formula & space group & system & theory & remark & result \\
\hline
CO2* → CO* + O* step on a η2-CuAl(001) slab with Al/Cu termination, Miller indices referred to axes b < c < a & - & - & harmonic transition-state theory on rev-vdW-DF2 & this method missed its lab check on barriers & log10 of the forward rate constant in s⁻¹ (200 °C) 4.9; log10 of the forward rate constant in s⁻¹ (300 °C) 6.4; log10 of the forward rate constant in s⁻¹ (400 °C) 7.5; log10 of the backward rate constant in s⁻¹ (300 °C, per site at unit coverages) 6.9; log10 of the reaction probability per collision from the gas (300 °C) 0.0 \\
Ga2O3 with an amorphous structure & - & Ga atom (bonded to 4 O; 3.48 Å from the defect) at an O vacancy (charge +2; the missing O was bonded to 3 Ga; nearest metals Ga at 1.9 Å, Ga at 2.1 Å, Ga at 2.4 Å, Ga at 3.5 Å and Ga at 3.5 Å) & LAK on r²SCAN geometries & such values missed their lab check; a learned potential made the glass & quadrupole coupling C_Q of ⁷¹Ga -13.2 MHz \\
molybdenum mononitride & Pnma & Be diffusing by the vacancy mechanism, on the Mo site, paired with a V_Mo, axes b < c < a, rich limits from the pure elements or spontaneous vacancy formation, competing phases ignored & r2SCAN & this method missed its lab check; the perfect host can distort, which makes this less sure; a structure wasn't relaxed in its final electronic state; diffusion in real samples may be far faster & activation energy of diffusion with equilibrium vacancies (Mo-rich) 2.94 eV; activation energy of diffusion with equilibrium vacancies (N-rich) 1.91 eV \\
bare amorphous InGaZnO4 & - & reaction WF6 → WF5* + F* (dissociative adsorption), 1.16 nm² cell & RPBE//r²SCAN+rVV10 & not checked against measurements; one patch of a glass that a learned potential made; other bonds change too & reaction energy (from the separated reactants to the product) -1.11 eV \\
interstitial H near the interface of HfSiO4 on Si(001) & - & 7.9 Å into the Si from interface 2, the lower (001) face of Si against HfSiO4, bonded to 2 Si at charge +1, bonded to 1 Si at charge -1 & HSE06 & one site in one model; this method missed its lab check & transition level above valence band of Si (+1/-1) 0.78 eV; transition level below conduction band of Si (+1/-1) 0.35 eV; transition level above valence band of amorphous HfSiO4 (+1/-1) 4.03 eV; transition level below conduction band of amorphous HfSiO4 (+1/-1) 1.87 eV \\
amorphous In-Ga mixed oxide with a molar In-to-Ga ratio of 3:1 & - & Ga atom (bonded to 4 O; 3.92 Å from the defect) at an O vacancy (charge 0; the missing O was bonded to 3 In; nearest metals In at 1.6 Å, In at 2.2 Å, In at 2.6 Å, In at 2.8 Å and Ga at 3.0 Å) & LAK on r²SCAN geometries & such values missed their lab check; a learned potential made the glass & quadrupole coupling C_Q of ⁷¹Ga 11.3 MHz \\
single Rh atom adsorbed on monolayer 1T-HfS2 & - & - & transition-state theory on PBEsol with r²SCAN+rVV10's prefactor & the same calculation in r2SCAN+rVV10 missed its lab check on barriers & rate per path of hopping in the easiest direction (25 °C) 0.00038 s⁻¹; rate per path of hopping in the easiest direction (100 °C) 0.62 s⁻¹; rate per path of hopping in the easiest direction (250 °C) 2800 s⁻¹; rate per path of hopping in the easiest direction (400 °C) 300000 s⁻¹ \\
gallium monoarsenide & - & complex formed by an O substitutional on As and a Si substitutional on Ga (O_As–Si_Ga), charge +2, Cs symmetry, atom: the defect's O, with 1 Si and 1 Ga as neighbours & r2SCAN & - & bond angle Si-O-Ga 135 degrees \\
alpha-Al2O3 & R-3c & Ga on Al's site next to N on O's site, charge 0, spin 1/2, about C1 symmetry, nucleus: N with 1 Ga at 1.89 Å and 3 Al at 1.89 to 2.03 Å, part of the defect and with the most spin & PBEsol on HSE06 geometries & - & isotropic ¹⁴N hyperfine coupling a 17.0 MHz; axial ¹⁴N hyperfine coupling b (A∥ = a + 2b) 34.5 MHz; quadrupole coupling eQVzz/h of ¹⁴N 5.22 MHz; net spin on the atom (in its Voronoi cell) 0.731 electrons \\
amorphous indium gallium zinc oxide with an atomic ratio of In:Ga:Zn = 5:1:3 & - & In atom (with a share of the trapped electrons; neighbours O at 2.16, 2.20, 2.28 and 2.30 Å; nearest metal Zn at 2.80 Å; 1.94 Å from the defect) at an O vacancy (charge 0; the missing O was bonded to 2 In and 2 Zn; nearest metals Zn at 1.5 Å, In at 1.9 Å, In at 2.0 Å, Zn at 2.9 Å and Zn at 3.5 Å) & r2SCAN & not checked against measurements; a learned potential made the glass; the structure isn't a minimum in HSE06; with the core hole its sign may differ & initial-state In 1s binding-energy shift (relative to its element's mean in the defect-free film) 0.46 eV; initial-state In 1s binding-energy shift (relative to the same atom without the defect) 0.22 eV \\
ZnF2 surface with (110) orientation & - & ligand transfer F* + NbCl5 → Cl* + NbFCl4, which hands Cl to a top Zn atom (originally bonded to 5 F), lateral cell area of 1.65 nm² & HSE06-D3(BJ)//r²SCAN+rVV10 & r2SCAN+rVV10 missed its lab check on barriers; a higher saddle may lie on the way; a lower path may exist; the saddle may be that of another motion & activation barrier (from the adsorbed state) 0.65 eV; transition-state energy (relative to the separated reactants) -0.96 eV; reverse barrier (from the adsorbed products) 0.68 eV \\
Zr substituting for one Si atom in the first atomic plane of the Si-terminated (011) surface of RhSi in the MnP-type structure & - & shortest axis b, longest axis c & BEEF-vdW on rescaled rev-vdW-DF2 geometries & the same calculation in rev-vdW-DF2 missed its lab check on pure metals & substitution energy (Zr taken from solid Zr, Si returned to solid Si) 0.36 eV \\
hydrolytic cleavage of the molybdenum–oxygen bond of the MoO3 model compound MoO2(OH)-OMoO2OH by H3O⁺ in aqueous acid & - & hydrolysis in 1 M etchant with 3 extra explicit solvent waters & ωB97M-V/C-PCM//B3LYP-D4 & this method missed its lab check; the metal has fewer neighbors than in many solids, so may react far more easily than its film; the metal may hold too few waters; ωB97M-V's barriers on metals are below measured ones; forms with a further bridge, which can be much lower, were left out & Gibbs energy barrier at 25 °C (largest rise from the reactants or any minimum reached first) 34.8 kJ/mol; log10 of the Eyring rate per bond in s⁻¹ (25 °C, 1 mol/L of etchant) 6.7 \\
Al3Ti & I4/mmm & free-standing 1.02 nm diameter [100] nanowire, D022 structure, 20 atoms per repeat, as Al15Ti5 & r2SCAN & this method missed its lab check on elements' work functions; magnetic here, unlike the bulk, perhaps spuriously & work function 4.07 eV \\
amorphous Ga-Zn mixed oxide with a molar Ga-to-Zn ratio of 1:5 & - & O atom (of a hydroxyl; neighbours Zn at 1.97 Å (which has 4 O), Zn at 2.04 Å (4 O), Zn at 2.12 Å (5 O); H at 0.987 Å; 0.99 Å from the defect) at interstitial H (charge +1; as a hydroxyl; nearest metals Zn at 2.4 Å, Zn at 2.4 Å, Zn at 2.5 Å, Zn at 2.5 Å and Zn at 2.7 Å) & HSE06 ΔSCF on r²SCAN geometries & a learned potential made the glass; without the cell's charged background, about 0.2 eV higher per unit of positive charge & core-level O 1s binding-energy shift (relative to its element's mean in the defect-free film) 1.30 eV \\
the reaction Ir(Me-amd)(CO)2* → Ir(CO)2* + Me-amd* on Ir(111) precovered with 7.4 Si per nm² & - & 1.61 nm² cell, Me-amd: N,N'-dimethylacetamidinate & RPBE//rev-vdW-DF2 & the surface itself rearranges; the barrier may be far too high, as the path may not begin at the reactant's lowest pose; the path may rise further; only an estimate, as no saddle converged & activation barrier from the adsorbed reactant 1.20 eV \\